{"compound": "Al(iPr-amd)I2 adsorbed on Al/Cu-terminated θ-CuAl2(101)", "system": "iPr-amd: N,N'-diisopropylacetamidinate", "method": "detailed balance with unit sticking on r²SCAN+rVV10//rev-vdW-DF2", "remark": "the same calculation in rev-vdW-DF2 missed its lab check on binding energies; some starts fell apart, so it may be short-lived", "log10(k_des/s⁻¹) at 200 °C": 4.7, "log10(k_des/s⁻¹) at 300 °C": 7.4, "log10(k_des/s⁻¹) at 400 °C": 9.2}
{"compound": "CH3CHNCH3 adsorbate on the Co/Si-terminated CoSi2(110) facet", "method": "detailed balance with unit sticking on r²SCAN+rVV10//rev-vdW-DF2", "remark": "the same calculation in rev-vdW-DF2 missed its lab check on binding energies", "log10(k_des/s⁻¹) at 200 °C": -1.1, "log10(k_des/s⁻¹) at 300 °C": 2.2, "log10(k_des/s⁻¹) at 400 °C": 4.4}
{"compound": "BHF2 on the (111) surface of platinum", "method": "detailed balance with unit sticking on optB88-vdW//rev-vdW-DF2", "remark": "the same calculation in rev-vdW-DF2 missed its lab check on binding energies; some starts fell apart, so it may be short-lived", "log10(k_des/s⁻¹) at 200 °C": 13.3, "log10(k_des/s⁻¹) at 300 °C": 13.4, "log10(k_des/s⁻¹) at 400 °C": 13.4}
{"compound": "CH3CHCHN(CH3)CH3(ads) on the mixed Ni–Si termination of NiSi(010) (unit cell edges b < a < c)", "method": "detailed balance with unit sticking on rev-vdW-DF2", "remark": "this method missed its lab check on binding energies", "log10(k_des/s⁻¹) at 200 °C": -0.5, "log10(k_des/s⁻¹) at 300 °C": 3.0, "log10(k_des/s⁻¹) at 400 °C": 5.5}
{"compound": "AlH2(Me-amd) adsorbed on Al-terminated NiAl(100)", "system": "Me-amd: N,N'-dimethylacetamidinate", "method": "detailed balance with unit sticking on rev-vdW-DF2", "remark": "this method missed its lab check on binding energies", "log10(k_des/s⁻¹) at 200 °C": -17.6, "log10(k_des/s⁻¹) at 300 °C": -10.8, "log10(k_des/s⁻¹) at 400 °C": -6.1}
{"compound": "Ti(CH3)Cl3 adsorbed on Si/Ti-terminated Ti5Si3(0001)", "method": "detailed balance with unit sticking on r²SCAN+rVV10//rev-vdW-DF2", "remark": "the same calculation in rev-vdW-DF2 missed its lab check on binding energies; run without spin, with rev-vdW-DF2's change with spin added; the program warned about an electronic state; some starts fell apart, so it may be short-lived", "log10(k_des/s⁻¹) at 200 °C": -12.7, "log10(k_des/s⁻¹) at 300 °C": -7.4, "log10(k_des/s⁻¹) at 400 °C": -3.6}
{"compound": "CH3CHO adsorbate on the Al/Ru-terminated RuAl(110) facet", "method": "detailed balance with unit sticking on RPBE//rev-vdW-DF2", "remark": "the same calculation in rev-vdW-DF2 missed its lab check on binding energies", "log10(k_des/s⁻¹) at 200 °C": 12.2, "log10(k_des/s⁻¹) at 300 °C": 13.1, "log10(k_des/s⁻¹) at 400 °C": 13.8}
{"compound": "AlF3 adsorbed on Rh(100)", "method": "detailed balance with unit sticking on optB88-vdW//rev-vdW-DF2", "remark": "the same calculation in rev-vdW-DF2 missed its lab check on binding energies", "log10(k_des/s⁻¹) at 200 °C": 1.5, "log10(k_des/s⁻¹) at 300 °C": 3.9, "log10(k_des/s⁻¹) at 400 °C": 5.6}
{"compound": "Al(N(CH3)2)2Cl(ads) on Ni2Al3(10-11) (Al termination)", "method": "detailed balance with unit sticking on optB88-vdW//rev-vdW-DF2", "remark": "the same calculation in rev-vdW-DF2 missed its lab check on binding energies", "log10(k_des/s⁻¹) at 200 °C": -16.2, "log10(k_des/s⁻¹) at 300 °C": -9.9, "log10(k_des/s⁻¹) at 400 °C": -5.5}
{"compound": "SiCl2 on the Mo/Si-terminated (110) surface of tetragonal MoSi2", "method": "detailed balance with unit sticking on optB88-vdW//rev-vdW-DF2", "remark": "the same calculation in rev-vdW-DF2 missed its lab check on binding energies", "log10(k_des/s⁻¹) at 200 °C": -8.2, "log10(k_des/s⁻¹) at 300 °C": -3.8, "log10(k_des/s⁻¹) at 400 °C": -0.8}
{"compound": "CH3I* on Si-terminated HfSi(210) (cell axes b < c < a)", "method": "detailed balance with unit sticking on optB88-vdW//rev-vdW-DF2", "remark": "the same calculation in rev-vdW-DF2 missed its lab check on binding energies", "log10(k_des/s⁻¹) at 200 °C": 5.0, "log10(k_des/s⁻¹) at 300 °C": 6.7, "log10(k_des/s⁻¹) at 400 °C": 7.9}
{"compound": "NO on the (001) face of Al/Cu-terminated η2-CuAl in the b < c < a setting", "method": "detailed balance with unit sticking on optB88-vdW//rev-vdW-DF2", "remark": "the same calculation in rev-vdW-DF2 missed its lab check on binding energies", "log10(k_des/s⁻¹) at 200 °C": -12.2, "log10(k_des/s⁻¹) at 300 °C": -7.1, "log10(k_des/s⁻¹) at 400 °C": -3.6}
{"compound": "AlI3 on Al-terminated ZrAl3(110) with the ZrAl₃-type (D0₂₃) structure", "method": "detailed balance with unit sticking on rev-vdW-DF2", "remark": "this method missed its lab check on binding energies; some starts fell apart, so it may be short-lived", "log10(k_des/s⁻¹) at 200 °C": -9.4, "log10(k_des/s⁻¹) at 300 °C": -4.8, "log10(k_des/s⁻¹) at 400 °C": -1.6}